Computed values

DFT (r2SCAN) predicts that InRhLa (No. 189) (no spin) has a volume of 23.2 Å³/atom.
hybrid DFT (HSE06) gives Sr3CaN2Cl2 (Cm) a volume of 22.0 Å³/atom.
r2SCAN+rVV10 predicts that MgSO3·5H2O (No. 1) has a volume of 9.3 Å³/atom.
r2SCAN+rVV10 gives In2ZnLi2S5 (No. 2) a volume of 17.9 Å³/atom.
r2SCAN+U gives Ni3Ca2F15 (No. 1) a volume of 12.4 Å³/atom.
r2SCAN+rVV10 gives TaSCl3 (No. 7) a volume of 25.3 Å³/atom.
DFT (r2SCAN) gives Co6Mn3Ge2Si (No. 164) a volume of 11.3 Å³/atom.
r2SCAN+rVV10 predicts that La2FeO2Cl4 (P-4m2) has a volume of 20.7 Å³/atom.
DFT (r2SCAN) gives BeLaSi (No. 194) a volume of 20.5 Å³/atom.
DFT (r2SCAN) gives Fe2Te3Se (No. 148) a volume of 22.1 Å³/atom.
DFT (r2SCAN) gives BeCN2 (Cmc21) a volume of 7.5 Å³/atom.
r2SCAN+rVV10 predicts that TcMnPb2O6 (No. 186) has a volume of 12.8 Å³/atom.